Calculated properties

S2 Sn1 Ta1 [P6_3/mmc]
functional: r2SCAN
formation energy: -0.96 eV/atom

Ir3 Ru1 Si8 [Cmmm]
functional: PET-OMat-S (machine-learned potential)
formation energy: -0.46 eV/atom

Cu1 O3 Pb2 [Immm]
functional: PBEsol
formation energy: -0.86 eV/atom

Bi1 Ge2 Sb1 Te5 [P1], P1 order with 56% unlike pairs
functional: LDA
remark: doubtful: it includes the strain energy of another functional's geometry
formation energy: -0.05 eV/atom

Ti4STe7 [P3m1]
functional: rev-vdW-DF2
formation energy: -0.69 eV/atom

As1 Li2 P1 Pb1 [P4mm]
functional: PET-OMAD-S (machine-learned potential)
formation energy: -0.09 eV/atom

GaAlN2 [P3m1]
functional: PBE+D3(BJ)
formation energy: -1.02 eV/atom

Hf1 N8 Si5 [Pm]
functional: PBE
remark: doubtful: it includes the strain energy of another functional's geometry
formation energy: -1.15 eV/atom